r2SCAN meta-GGA run on Ag1 Al2 C1 Ga1 (space group R3̄m) finished: formation energy = -0.02 eV per atom
r2SCAN meta-GGA run on As1 Cu3 Se4 Si2 (space group Cm), (201̄) surface finished: surface energy = 0.33 J/m²
r2SCAN+U run on O13 Ti8 (space group R3̄) finished: formation energy = -3.17 eV per atom
the study of a defect (r2SCAN, against HSE06's band edges) run on Chevrel-phase MgMo₃Se₄ (space group P1̄), V_{Se} center finished: defect's formation energy in mid-gap, under the growth that favours it = 2.17 eV
r2SCAN+rVV10 run on Cu1 La1 Te2 (space group Pnma) finished: density = 6.08 g/cm³, energy above competing phases = 123 meV/atom, cohesive energy = 4.45 eV/atom
r2SCAN+rVV10 run on Ge2 K4 Pb1 Sn1 (space group I4̄) finished: volume = 34.1 Å³ per atom
r2SCAN meta-GGA run on As2 Cs1 Ga1 Li1 Na1 (space group Pbcm) finished: net magnetic moment = 0.00 μB per atom
G0W0@r2SCAN (with r2SCAN's spin-orbit coupling added) run on As1 In3 Se6 (space group P1̄) finished: computed least direct gap by G0W0 with spin-orbit coupling = 2.06 eV, computed excess of the least direct gap over the band gap by G0W0 with spin-orbit coupling = 0.52 eV